Calculated properties

[r²SCAN+rVV10] Pt(100)/TiAl(001) interface, coincidence cell 4: work of separation = 6.39 J/m², shortest distance across = 2.41 Å, contact potential = 1.12 eV
[r²SCAN+rVV10] ZrSe₃(001)/La₂Si₂O₇(011) interface: work of separation = 0.327 J/m², shortest distance across = 3.26 Å, interface dipole = 0.789 eV
[DFT-r2SCAN] InLaO (space group P4/nmm): bulk modulus = 62 GPa
[r²SCAN with HSE06 band edges] Ru on an AlGaSb₂(001) substrate (remark: this method failed a lab check: a barrier's change between two contacts on one III–V crystal; this method failed a lab check: a barrier's change between two nitrides or other such compounds on Si or Ge): electron barrier = 0.598 eV, hole barrier = 0.250 eV
[r²SCAN+rVV10 with HSE06 band edges] I-42d ZnGeAs2(100) on Pm-3m SrTiO3(110), fit 3: valence offset (film less substrate) = 3.25 eV, conduction offset (film less substrate) = 0.938 eV
[r²SCAN with HSE06 band edges] Al₃Cu deposited on a-Al₂O₃ (remark: a learned potential made the glass; doubtful): hole barrier = 4.78 eV
[HSE06+SOC] Ge/SiGe (96.875% Ge) heterojunction (substrate: Si(110)): electron barrier from the first layer into the second = -0.00164 eV, calculated first layer's gap = 0.173 eV
[r²SCAN+rVV10 with HSE06 band edges] SnSe₂ monolayer on an Y(0001) electrode (remark: the sheet didn't stay whole; this method failed a lab check: a barrier's change between two contacts, against spectra): electron barrier = -0.0632 eV, hole barrier = 1.50 eV
[r²SCAN+rVV10] Rb₂O(111)/BaNiO₃(101̄0) interface: work of separation = 0.698 J/m², shortest distance across = 2.49 Å, interface dipole = -1.13 eV
[r²SCAN+rVV10 with HSE06 band edges] InGaP₂(001) [zincblende (100)] on a Ba₂NF(101̄4) substrate: valence offset (film less substrate) = -0.428 eV, conduction offset (film less substrate) = -0.486 eV
[r²SCAN+rVV10] HoTe(100)/Rh(100) interface: work of separation = 3.06 J/m², shortest distance across = 2.55 Å, contact potential = -1.74 eV
[r²SCAN+rVV10 with HSE06 band edges] PbBrF(001) on a Si(100) substrate: valence offset (film less substrate) = -2.42 eV, conduction offset (film less substrate) = -0.276 eV
[r²SCAN with HSE06 band edges] Rh on a BeTe(001) substrate (remark: this method failed a lab check: a barrier's change between two contacts on one III–V crystal; this method failed a lab check: a barrier's change between two nitrides or other such compounds on Si or Ge): electron barrier = 2.04 eV, hole barrier = 0.365 eV
[r²SCAN+rVV10 with HSE06 band edges] HfS₂(0001) on a c-BN(110) substrate: valence offset (film less substrate) = 1.19 eV, conduction offset (film less substrate) = -2.76 eV
[r²SCAN+rVV10] Pb(001)/WC-terminated W₂C(110): work of separation = 1.93 J/m², contact angle = 0 degrees, spacing = 1.78 Å
[r²SCAN+rVV10] Sr(0001)/CrB₄(100) interface: work of separation = 2.90 J/m², shortest distance across = 2.56 Å, contact potential = -1.58 eV
[HSE06+SOC] AlAs/ZnSe heterojunction (substrate: Ge(110)): hole barrier from the first layer into the second = 0.523 eV, calculated first layer's gap = 1.97 eV, calculated second layer's gap = 2.32 eV; vs expt.: the interface of ZnSe with AlAs: valence band offset 0.4 eV (AlAs's edge is the higher)
[DFT-r2SCAN] N impurity in Ag at T = 750 K: free energy of segregation to grain boundaries = -0.194 eV, segregation energy at the deepest site = -0.578 eV, volume added per dissolved atom = 11.4 Å³
[r²SCAN+rVV10 with HSE06 band edges] TiS₂(0001) on a SiC(110) [F4̄3m] substrate: valence offset (film less substrate) = 1.84 eV, conduction offset (film less substrate) = 0.226 eV
[r²SCAN+rVV10] P2/c InNbO4(010) on C2/c Ta2O5(111): work of separation = 1.08 J/m², shortest distance across = 2.07 Å, interface dipole = -0.263 eV
[r²SCAN+rVV10 with HSE06 band edges] AlInP₂(112) [zincblende (110)] on a ZrSe₂(0001) substrate, coincidence cell 2: valence offset (film less substrate) = -0.00857 eV, conduction offset (film less substrate) = 1.33 eV
[r²SCAN+rVV10] SnO monolayer on a Cr(110) electrode: unrelaxed work of separation = 1.82 J/m², spacing = 2.45 Å, work function of the contact = 5.02 eV, change of vacuum level on adding the sheet = -1.14 eV
[r²SCAN+rVV10 with HSE06 band edges] Ta₂O₅(100) on a BaSb₂O₆(112̄0) substrate, coincidence cell 2: valence offset (film less substrate) = 0.933 eV, conduction offset (film less substrate) = 0.754 eV
[r²SCAN+rVV10 with HSE06 band edges] InSbS₃(001) on a Sr₃Ti₂O₇(001) substrate: valence offset (film less substrate) = 1.05 eV, conduction offset (film less substrate) = -0.253 eV